Calculated properties

## Zr$_2$Cr$_3$Ni (space group P6$_3$/mmc), spin-restricted
r²SCAN+rVV10 results
E$_f$: 0.1 eV per atom

## MnFe$_2$P$_2$ (space group I4/mmm)
PBE results
density: 6.15 g cm⁻³
energy relative to competing phases: 173 meV per atom
cohesive energy (E$_{coh}$): 4.55 eV per atom
total density of states (TDOS) at E$_F$: 0.57 per eV per atom

## TiWB$_4$ (space group Immm)
PBE results
density: 8.81 g cm⁻³
cohesive energy (E$_{coh}$): 7.09 eV per atom
total density of states (TDOS) at E$_F$: 0.33 per eV per atom

## KLiSiF$_6$ (space group P312)
HSE06 results
calculated energy gap: 9.7 eV

## Ca$_4$Rh$_7$As$_6$ (space group Im$\bar{3}$m)
r²SCAN results
volume per atom: 17 Å3/atom

## VO(AsO$_4$) (vanadyl arsenate) (space group P4/n), element: Li
r²SCAN+U+rVV10 results
mean binding energy of lithium in the interstices: 3.56 eV per atom
average Li insertion potential vs. Li metal: 3.56 V
volumetric swelling on lithium uptake: 13.2 %
lithium atoms accommodated per host formula unit: 1
ΔE vs. competing phases (Li-filled host): 35 meV per atom

## TlSr$_2$TaO$_6$ (space group I4/m)
DD-r²SCANH with spin-orbit coupling results
DD-r2SCANH minimum direct gap minus fundamental gap: 0.13 eV

## CoSO$_4$ (cobalt(II) sulfate) (space group I$\bar{4}$)
r²SCAN+U results
net magnetic moment μ: 0.0 μ_B/atom